First-principles data

[DFT (PBE)] niobium molybdenum telluride NbMoTe3 [No. 11]: near-Fermi-level density of states (DOS, window half-width ≈ 0.2 eV) = 0.553 states/eV per atom
[WC] intermetallic AlSn [No. 194], with the lattice vectors of GaSn: near-Fermi-level density of states (DOS, window half-width ≈ 0.2 eV) = 0.468 states/eV per atom, average vF = 10.46 10⁵ m/s
[DFT (PBE)] zirconium nitride ZrN [No. 194], -1.5% biaxial strain in (0001), no Poisson relaxation: near-Fermi-level density of states (DOS, window half-width ≈ 0.2 eV) = 0.278 states/eV per atom, energy relative to the unstrained structure = 11.23 meV atom⁻¹, average of the two in-plane principal stresses (tension taken as positive) = -9.792 GPa
[BLYP] intermetallic TiSn [No. 164]: near-Fermi-level density of states (DOS, window half-width ≈ 0.2 eV) = 1.025 states/eV per atom, average vF = 2.346 10⁵ m/s, spin polarization ratio near the Fermi energy = -29.04 %, largest atomic spin magnetic moment = 0.793 Bohr magnetons
[DFT (PBE)] TiNbSiGe [No. 47], +3% strain applied along the [001] axis: near-Fermi-level density of states (DOS, window half-width ≈ 0.2 eV) = 0.574 states/eV per atom
[DFT-LDA] WTaGe2Si2 [P4mm]: near-Fermi-level density of states (DOS, window half-width ≈ 0.2 eV) = 0.257 states/eV per atom
[DFT (PBE)] Cd3PAs [No. 25], with the lattice vectors of Cd3PSb: near-Fermi-level density of states (DOS, window half-width ≈ 0.2 eV) = 0.160 states/eV per atom
[DFT (PBEsol)] intermetallic TiCo [No. 129]: near-Fermi-level density of states (DOS, window half-width ≈ 0.2 eV) = 1.170 states/eV per atom, average vF = 2.072 10⁵ m/s, spin polarization ratio near the Fermi energy = -10.72 %, largest atomic spin magnetic moment = 0.980 Bohr magnetons
[WC] ReFe2Si [Fm-3m], on the lattice of MnFe2Si: near-Fermi-level density of states (DOS, window half-width ≈ 0.2 eV) = 0.724 states/eV per atom, average vF = 3.013 10⁵ m/s, spin polarization ratio near the Fermi energy = 60.53 %, largest atomic spin magnetic moment = 1.128 Bohr magnetons
[DFT (PBEsol)] ordered Hf0.5Ti0.5CrN2 [No. 10]: near-Fermi-level density of states (DOS, window half-width ≈ 0.2 eV) = 0.250 states/eV per atom, spin polarization ratio near the Fermi energy = -68.29 %, largest atomic spin magnetic moment = 2.240 Bohr magnetons
[DFT (PBEsol)] indium germanide InGe [No. 216]: near-Fermi-level density of states (DOS, window half-width ≈ 0.2 eV) = 0.664 states/eV per atom, average vF = 6.987 10⁵ m/s, C11 = 42.35 GPa, C12 = 46.21 GPa, C44 = -1.07 GPa
[r2SCAN meta-GGA] ZnSiN2 [No. 46] (remark: doubtful): near-Fermi-level density of states (DOS, window half-width ≈ 0.2 eV) = 0.023 states/eV per atom